DFT results

[PBEsol at r²SCAN's lattice] beta-Si3N4, Al–C defect pair (Al_Si–C_Si), C1-symmetric defect with net charge 0: mean separation of the defect's carbon atom from 3 neighbouring nitrogen atoms = 1.387 Å